{"formula": "SnZnAl2N4", "sg": "Pm", "xc": "GGA-PBEsol", "remark": "doubtful", "average electronic part of the relative permittivity": 6.128, "long-wavelength refractive index n∞ averaged over polarisation directions": 2.475}
{"formula": "Au2SnSSe2", "sg": "Cmc21", "xc": "GGA-PBEsol", "remark": "doubtful", "average electronic part of the relative permittivity": 7.457, "long-wavelength refractive index n∞ averaged over polarisation directions": 2.731}
{"formula": "TaNa3SSe3", "sg": "R3m", "xc": "SG4", "average electronic part of the relative permittivity": 2.444, "long-wavelength refractive index n∞ averaged over polarisation directions": 1.563, "birefringence (ne − no)": -0.020}
{"formula": "Pb2K2S3", "sg": "C2/m", "xc": "r²SCAN", "average electronic part of the relative permittivity": 5.559, "long-wavelength refractive index n∞ averaged over polarisation directions": 2.358}
{"formula": "NaInO2", "sg": "P63/mmc", "xc": "AM05", "average electronic part of the relative permittivity": 3.825, "long-wavelength refractive index n∞ averaged over polarisation directions": 1.956, "birefringence (ne − no)": -0.238}
{"formula": "Al5P3Sb2", "sg": "I-4m2", "xc": "GGA-PBEsol", "remark": "doubtful", "average electronic part of the relative permittivity": 9.944, "mean κ_lat (T = 300 K) [W m-1 K-1]": 18.46, "lattice contribution to the thermal conductivity normal to the c axis at 300 K [W m-1 K-1]": 22.83, "average lattice thermal conductivity of the isotopically pure crystal at 300 K [W m-1 K-1]": 18.58, "long-wavelength refractive index n∞ averaged over polarisation directions": 3.153}
{"formula": "Mg5CaSe6", "sg": "Cm", "xc": "GGA-PBEsol", "average electronic part of the relative permittivity": 4.660, "long-wavelength refractive index n∞ averaged over polarisation directions": 2.159}
{"formula": "ZnGeO3", "sg": "Amm2", "case": "under uniaxial strain of +2.4% in the [010] direction, other dimensions fixed", "xc": "AK13", "average electronic part of the relative permittivity": 2.897, "long-wavelength refractive index n∞ averaged over polarisation directions": 1.702}
{"formula": "Na2RbCsSeTe", "sg": "P4mm", "xc": "r²SCAN", "average electronic part of the relative permittivity": 3.784, "long-wavelength refractive index n∞ averaged over polarisation directions": 1.945, "birefringence (ne − no)": -0.007}
{"formula": "Lu2S2O6ClF", "sg": "Pm", "xc": "GGA-PBEsol", "average electronic part of the relative permittivity": 2.897, "long-wavelength refractive index n∞ averaged over polarisation directions": 1.702}
{"formula": "BiMgAsO4", "sg": "Cm", "xc": "r2SCAN+D3(BJ)-ATM", "average electronic part of the relative permittivity": 4.506, "long-wavelength refractive index n∞ averaged over polarisation directions": 2.123}
{"formula": "Cd6TiO8", "sg": "Fm-3m", "xc": "r2SCAN+D3(BJ)", "remark": "doubtful", "average electronic part of the relative permittivity": 5.133, "long-wavelength refractive index n∞ averaged over polarisation directions": 2.266}
{"formula": "ZnBaOS", "sg": "P63mc", "xc": "PBEsol+U", "average electronic part of the relative permittivity": 4.950, "long-wavelength refractive index n∞ averaged over polarisation directions": 2.225, "birefringence (ne − no)": -0.217}
{"formula": "Zn3BeS2Te2", "sg": "Amm2", "xc": "r²SCAN", "average electronic part of the relative permittivity": 6.552, "long-wavelength refractive index n∞ averaged over polarisation directions": 2.560}
{"formula": "NaLiZrF6", "sg": "P312", "xc": "AM05", "average electronic part of the relative permittivity": 2.218, "long-wavelength refractive index n∞ averaged over polarisation directions": 1.489, "birefringence (ne − no)": 0.010}
{"formula": "NbRuP", "sg": "F-43m", "xc": "AK13", "average electronic part of the relative permittivity": 20.52, "long-wavelength refractive index n∞ averaged over polarisation directions": 4.529, "birefringence (ne − no)": 0.000}
{"formula": "KLiBe2Sb2", "sg": "P-3m1", "xc": "GGA-PBEsol", "remark": "doubtful", "average electronic part of the relative permittivity": 9.648, "long-wavelength refractive index n∞ averaged over polarisation directions": 3.106}
{"formula": "AlGa2In3P6", "sg": "P3m1", "xc": "GGA-PBEsol", "remark": "doubtful", "average electronic part of the relative permittivity": 10.31, "mean κ_lat (T = 300 K) [W m-1 K-1]": 25.29, "lattice contribution to the thermal conductivity normal to the c axis at 300 K [W m-1 K-1]": 29.63, "lattice thermal conductivity parallel to c (300 K) [W m-1 K-1]": 16.62, "average lattice thermal conductivity of the isotopically pure crystal at 300 K [W m-1 K-1]": 25.64, "long-wavelength refractive index n∞ averaged over polarisation directions": 3.212}
{"formula": "Ba8SiGe3O16", "sg": "Pm", "xc": "GGA-PBEsol", "average electronic part of the relative permittivity": 3.770, "long-wavelength refractive index n∞ averaged over polarisation directions": 1.942}
{"formula": "In2CdGeO6", "sg": "R-3", "xc": "GGA-PBEsol", "remark": "doubtful", "average electronic part of the relative permittivity": 5.096, "mean κ_lat (T = 300 K) [W m-1 K-1]": 5.665, "lattice contribution to the thermal conductivity normal to the c axis at 300 K [W m-1 K-1]": 5.845, "lattice thermal conductivity parallel to c (300 K) [W m-1 K-1]": 5.306, "average lattice thermal conductivity of the isotopically pure crystal at 300 K [W m-1 K-1]": 5.693, "long-wavelength refractive index n∞ averaged over polarisation directions": 2.257}
{"formula": "CaBa2B2O6", "sg": "C2/m", "xc": "r²SCAN", "average electronic part of the relative permittivity": 3.220, "long-wavelength refractive index n∞ averaged over polarisation directions": 1.794}
{"formula": "rocksalt CaO", "sg": "Fm-3m", "xc": "r²SCAN", "average electronic part of the relative permittivity": 3.523, "long-wavelength refractive index n∞ averaged over polarisation directions": 1.877, "birefringence (ne − no)": 0.000, "observed": "electronic permittivity 3.27, refractive index 1.84 (lime, average index)"}
{"formula": "ZnCdCs2F6", "sg": "Fm-3m", "xc": "GAM", "average electronic part of the relative permittivity": 2.537, "long-wavelength refractive index n∞ averaged over polarisation directions": 1.593, "birefringence (ne − no)": 0.000}
{"formula": "ZnNaCsS2", "sg": "C2/c", "xc": "r2SCAN+D3(BJ)", "average electronic part of the relative permittivity": 3.895, "long-wavelength refractive index n∞ averaged over polarisation directions": 1.974}